Simulation summary

## monoclinic Fr5PaO5 (C2/m)
r²SCAN+rVV10 results
formation energy per atom: -2.14 eV/atom

## Li2Pb2WO6 (P-3)
r²SCAN+rVV10 results
CBM effective mass: 0.67 mₑ

## rhodonite (MnSiO3)
r²SCAN+U shifted to the HSE06 gap results
zero-frequency electronic refractive index: 1.71
clamped-ion dielectric permittivity ε(∞): 2.92
RI at 589 nm: 1.73
static electronic birefringence: 0.012
birefringence at 589 nm: 0.013
reciprocal dispersive power: 56
experiment: refractive index = 1.733 (rhodonite, at 589 nm), size of the birefringence = 0.01 (rhodonite)

## monoclinic PbMo3(BO3)4 (C2)
r²SCAN+U results
electron effective mass along the a axis: 1.4 mₑ
effective electron mass in the b direction: 14 mₑ

## hexagonal Nb3SnB2 (P6_3/mmc)
DFT (r2SCAN) results
DOS at the Fermi level: 0.29 per eV per atom

## tetragonal Sc2CoCu (P4/mmm)
DFT (r2SCAN) results
volume: 16.4 A^3/atom

## C10H8BCl2N2 (P-1)
r²SCAN+rVV10 results
conduction-band density-of-states effective mass: 4.0 mₑ
effective density of states for electrons at T = 300 K: 2e+20 per cm³
energy separation to the next conduction band: 0.80 eV
hole mass: 1.9 mₑ
m_h* (DOS): 3.4 mₑ
hole effective density of states (Nv) at 300 K: 1.6e+20 per cm³

## monoclinic Rb2Au2Se3 (C2/c)
r²SCAN+rVV10 results
energy above the convex hull: 33 meV per atom
E_coh: 3.20 eV/atom
D_calc: 6.20 g/cm^3
SOC-corrected formation energy: -0.701 eV/atom

## orthorhombic K2ZnSi (Cmcm)
DFT (r2SCAN) results
shear modulus G: 9.9 GPa
tensile modulus: 25.4 GPa
Poisson's ratio: 0.28
D_calc: 2.34 g/cm^3
K: 19.1 GPa
universal anisotropy index A^U: 2.1

## tetragonal Ti4NbAu3 (P4/mmm)
DFT (r2SCAN) results
shear modulus G: 37.4 GPa
tensile modulus: 103 GPa
Poisson's ratio: 0.38
D_calc: 10.6 g/cm^3
K: 142 GPa
universal anisotropy index A^U: 2.1

## YCoPdSi2 (I-4m2)
DFT (r2SCAN) results
principal component of the electric field gradient at the palladium site: 0.44 ×10²¹ V/m²
Pd-site field-gradient asymmetry parameter: 0.10
Pd quadrupolar coupling constant C_Q (absolute value): 6.98 MHz
highest zero-field quadrupole resonance frequency of the Pd nuclei: 2.09 MHz
principal component of the electric field gradient at the silicon site: 1.43 ×10²¹ V/m²
Si-site field-gradient asymmetry parameter: 0.02

## cubic Ba2CaAsO6 (Fm-3m)
DFT (r2SCAN) results
calculated band gap E_g of the nonmetallic spin channel: 4.98 eV